| Formula | Case | Method | Remark | Result |
|---|---|---|---|---|
| reaction HCOOH* → HCO* + OH* on Ir(111) precovered with 1.9 (MeCp) per nm² | periodic surface cell of 1.61 square nanometres | harmonic transition-state theory on rev-vdW-DF2 | this method missed its lab check on clean surfaces' barriers | log10(kf/s⁻¹) at 200 °C 8.4; log10(kf/s⁻¹) at 300 °C 9.0; log10(kf/s⁻¹) at 400 °C 9.4; log10 of the backward rate constant in site⁻¹ s⁻¹ at 300 °C and unit coverages 9.0 |
| reaction Mo((CH₃)₃CN)2(N(CH₃)₂)2* → Mo((CH₃)₃CN)2(N(CH₃)₂)* + N(CH₃)₂* on Mo(321) precovered with 5.4 CH₃ per nm² | periodic surface cell of 1.67 square nanometres | harmonic transition-state theory on optB88-vdW//rev-vdW-DF2 | the same calculation in rev-vdW-DF2 missed its lab check on clean surfaces' barriers; the layer rearranges into a higher form than its reference, and a lower one may exist; an adsorbed state may be short-lived; the barrier may be far too high, as the path may not begin at the reactant's lowest pose; the saddle has no imaginary mode on a rigid slab; the search may have missed a lower arrangement of the layer; may be too fast, as any rise to the separated fragments isn't counted | log10(kf/s⁻¹) at 200 °C 4.1; log10(kf/s⁻¹) at 300 °C 5.6; log10(kf/s⁻¹) at 400 °C 6.7 |
| reaction Ru(C6H6)(chd)* → Ru(cyclo[CCHCHCHCHCH])(chd)* + H* on Al-terminated RuAl(100) precovered with 16.1 H per nm² | 1.61 nm² cell, chd: 1,3-cyclohexadiene | harmonic transition-state theory on r²SCAN+rVV10//rev-vdW-DF2 | the same calculation in rev-vdW-DF2 missed its lab check on clean surfaces' barriers; the barrier may be too high, as the path starts above the reactants' lowest state; may be too fast, as any rise to the separated fragments isn't counted | log10(kf/s⁻¹) at 200 °C -6.2; log10(kf/s⁻¹) at 300 °C -2.8; log10(kf/s⁻¹) at 400 °C -0.4 |
| the reaction Ru(CH3)Cp(CO)2* → Ru(CH2)Cp(CO)2* + H* on Ru(0001) precovered with 6.3 CH3 per nm² | 1.59 nm² cell | harmonic transition-state theory on RPBE//rev-vdW-DF2 | the layer rearranges into a higher form than its reference, and a lower one may exist; the barrier may be too high, as the path starts above the reactants' lowest state; the search may have missed a lower arrangement of the layer; may be too fast, as any rise to the separated fragments isn't counted; the reactant is unbound in this method, so this means little | log10(kf/s⁻¹) at 200 °C 8.3; log10(kf/s⁻¹) at 300 °C 9.1; log10(kf/s⁻¹) at 400 °C 9.6 |
| reaction Si3H8* → SiH3SiHSiH3* + H* on Si-terminated IrSi(011) (axes b < a < c) precovered with 4.4 PF3 per nm² | periodic surface cell of 1.57 square nanometres | harmonic transition-state theory on rev-vdW-DF2 | this method missed its lab check on clean surfaces' barriers | log10(kf/s⁻¹) at 200 °C -2.6; log10(kf/s⁻¹) at 300 °C -0.4; log10(kf/s⁻¹) at 400 °C 1.1; log₁₀ of the reaction probability per gas-surface collision at 300 °C, without blocking by the layer -14.0 |
| the reaction Co(tmeda)Cl2* → Co(CH3N(CH2)CH2CH2N(CH3)CH3)Cl2* + H* on Si-terminated CoSi2(111) precovered with 2.7 N(CH3)2 per nm² | 1.49 nm² cell, tmeda: tetramethylethylenediamine | harmonic transition-state theory on r²SCAN+rVV10//rev-vdW-DF2 | the same calculation in rev-vdW-DF2 missed its lab check on clean surfaces' barriers; a bond is so stretched that an adsorbate may be little more than its pieces; includes a transfer of charge that depends on the cell, and is probably overstated; may be too fast, as any rise to the separated fragments isn't counted; further bonds break past the saddle | log10(kf/s⁻¹) at 200 °C -6.8; log10(kf/s⁻¹) at 300 °C -3.4; log10(kf/s⁻¹) at 400 °C -1.0 |
| dissociation of adsorbed CH₂C into adsorbed CHC and H on Mo/Si-terminated tetragonal MoSi₂(110) | - | harmonic transition-state theory on r²SCAN+rVV10//rev-vdW-DF2 | the same calculation in rev-vdW-DF2 missed its lab check on barriers; a much lower path may exist | log10(kf/s⁻¹) at 200 °C -3.3; log10(kf/s⁻¹) at 300 °C -0.4; log10(kf/s⁻¹) at 400 °C 1.6; log10 of the backward rate constant in site⁻¹ s⁻¹ at 300 °C and unit coverages 6.0 |
| reaction Ni(iPr-amd)2* → Ni(iPr-amd)* + iPr-amd* on Ni/Si-terminated NiSi(111) | iPr-amd: N,N'-diisopropylacetamidinate | harmonic transition-state theory on rev-vdW-DF2 | this method missed its lab check on barriers; the surface itself rearranges; no saddle was found on the path | log10(kf/s⁻¹) at 200 °C 5.4; log10(kf/s⁻¹) at 300 °C 6.8; log10(kf/s⁻¹) at 400 °C 7.9; log10 of the backward rate constant in site⁻¹ s⁻¹ at 300 °C and unit coverages -16.8 |
| surface reaction HCHO_ads → HCO_ads + H_ads on Rh(111) with 6.0 × 10¹⁴ cm⁻² of preadsorbed Cl | periodic surface cell of 1.01 square nanometres | harmonic transition-state theory on r²SCAN+rVV10//rev-vdW-DF2 | the same calculation in rev-vdW-DF2 missed its lab check on clean surfaces' barriers; the slab's lower magnetic state isn't used | log10(kf/s⁻¹) at 200 °C 11.3; log10(kf/s⁻¹) at 300 °C 11.4; log10(kf/s⁻¹) at 400 °C 11.5; log10 of the backward rate constant in site⁻¹ s⁻¹ at 300 °C and unit coverages 6.1 |
| the reaction HCl* → Cl* + H* on Si-terminated TaSi2(10-12) precovered with 9.2 Cl per nm² | 1.53 nm² cell | harmonic transition-state theory on RPBE//rev-vdW-DF2 | the surface itself rearranges; the layer has a lower arrangement that the search missed; the layer rearranges into a higher form than its reference, and a lower one may exist; may include a further rebuilding of the surface; the layer is metastable | log10(kf/s⁻¹) at 200 °C -9.0; log10(kf/s⁻¹) at 300 °C -5.5; log10(kf/s⁻¹) at 400 °C -3.0 |
| cyclo[C(CH₂)CHCHCHCH]* + * → cyclo[C(CH₂)CCHCHCH]* + H* on Al-terminated ZrAl₃(110) in the D0_23 structure | - | harmonic transition-state theory on RPBE//rev-vdW-DF2 | - | log10(kf/s⁻¹) at 200 °C -1.0; log10(kf/s⁻¹) at 300 °C 1.3; log10(kf/s⁻¹) at 400 °C 3.0; log10 of the backward rate constant in site⁻¹ s⁻¹ at 300 °C and unit coverages 6.0; log₁₀ of the surface reaction probability per collision from the gas phase at 300 °C -7.4 |
| reaction Ni(Me-amd)2* → Ni(Me-amd)* + Me-amd* on Al/Ni-terminated NiAl(110) precovered with 12.2 Al per nm² | 1.64 nm² cell, Me-amd: N,N'-dimethylacetamidinate | harmonic transition-state theory on rev-vdW-DF2 | this method missed its lab check on clean surfaces' barriers; the surface itself rearranges; an adsorbed state may be short-lived; the barrier may be far too high, as the top wasn't joined to the reactant; no saddle, as the path falls straight to the products; may be too fast, as any rise to the separated fragments isn't counted; further bonds break past the saddle | log10(kf/s⁻¹) at 200 °C 3.1; log10(kf/s⁻¹) at 300 °C 4.4; log10(kf/s⁻¹) at 400 °C 5.3 |